{"formula": "YIr6Ge3Si", "sg": "P-6m2", "case": "neutral Ir interstitial, 33-atom cell", "xc": "DFT-HSE06", "density of electronic states g(E) within roughly 0.4 eV on either side of the Fermi level [states/eV per atom]": 0.280}
{"formula": "Al1 As1 In1 Sb1", "sg": "P-4m2", "case": "neutral Sb on the Al site (Sb_Al), 32-atom cell, from the pure elements", "xc": "PET-OMat-S (machine-learned potential)", "ΔEf [eV]": 1.4}
{"formula": "Mg1 P1 Sn1 (100)", "sg": "P4/nmm", "case": "4.4 Å film", "xc": "r2SCAN+SOC", "remark": "doubtful: it includes the strain energy of another functional's geometry", "E_surf [J/m^2]": 0.5}
{"formula": "Sr2Zn3", "sg": "Cmce", "xc": "PET-MAD-S 1.6 (machine-learned potential)", "formation energy per atom [eV per atom]": -0.2}
{"formula": "Ag2 Cd4 Cl1 S7 Tl2", "sg": "Cm", "case": "close pair", "xc": "r2SCANh", "remark": "doubtful", "theoretical maximum gap around the Fermi energy [eV]": 0.908}
{"formula": "Se4 Sn3", "sg": "R-3m", "case": "neutral Sn vacancy (V_Sn) (site 1 of 2), 28-atom cell, Se-rich", "xc": "DFT-HSE06", "remark": "doubtful: it includes the strain energy of another functional's geometry", "ΔEf [eV]": -0.4}
{"formula": "fct CoPt", "xc": "PBEsol+DMFT", "largest long-lived d-shell local moment in the paramagnetic state [Bohr magnetons]": 1.409, "maximum short-time (τ = 0) d-shell moment [Bohr magnetons]": 1.848}
{"formula": "ZrNiBi", "sg": "Cmcm", "case": "sheet, 2 layers", "xc": "HSE06+D3(BJ)", "density of electronic states g(E) within roughly 0.2 eV on either side of the Fermi level [states/eV per atom]": 0.430}
{"formula": "Ba1 Co1 O8 S2", "sg": "C2/m", "case": "neutral native Co interstitial (Co_i), 36-atom cell", "xc": "r2SCAN+rVV10", "total spin magnetic moment of the cell [Bohr magnetons]": 10, "maximum local spin moment [Bohr magnetons]": 2.382}
{"formula": "KNaLiAu3P2", "sg": "R3m", "xc": "DFT-r2SCAN", "theoretical energy band gap [eV]": 0.5}
{"formula": "Au5 Ga2 La1 Sn1", "sg": "P4/mmm", "case": "Cu-for-Ga substitution (Cu_Ga), 1 in 8", "xc": "MACE-MPA-0 (machine-learned potential)", "substitution energy E_sub [eV]": 0.6}
{"formula": "NbV2C2", "sg": "R-3m", "case": "(11-20) surface, 10.5 Å film", "xc": "DFT (LDA)", "remark": "doubtful: it includes the strain energy of another functional's geometry", "E_surf [J/m^2]": 3.7}
{"formula": "Bi4 La3 Pt3", "sg": "I-43d", "xc": "DFT-PBEsol", "density of electronic states g(E) within roughly 0.4 eV on either side of the Fermi level [states/eV per atom]": 0.791}
{"formula": "LuSc5IrO12", "sg": "P1", "xc": "mBEEF", "maximum local spin moment [Bohr magnetons]": 1.568}
{"formula": "Cr1 S3 Th1 (100)", "sg": "Pnma", "case": "7.1 Å film", "xc": "DFT-HSE06", "remark": "not the ground state", "net magnetization [μB/atom]": 0.8}
{"formula": "C1 Zr2 (11-20)", "sg": "R-3m", "case": "8.3 Å film", "xc": "MS0", "remark": "doubtful: it includes the strain energy of another functional's geometry", "E_surf [J/m^2]": 2.5}